Within BEEF-vdW against the same mixture relaxed again, HfB2O5 (P21/c) (compare: mixture) is found to have an E(compound) − E(competing-phase mixture) in BEEF-vdW of 20 meV/atom. NdMo6Te8 (R-3) (compare: mixture) was studied in BEEF-vdW against the same mixture, where its E(compound) − E(competing-phase mixture) in BEEF-vdW equals 59 meV/atom. ZrNiSb (Pnma) (compare: mixture) was studied in BEEF-vdW against the same mixture relaxed again, where its E(compound) − E(competing-phase mixture) in BEEF-vdW equals 14 meV/atom. Within BEEF-vdW against the same mixture relaxed again, Mo$_{2}$GaC MAX phase (P6$_{3}$/mmc) (compare: mixture) is found to have an E(compound) − E(competing-phase mixture) in BEEF-vdW of 7 meV/atom.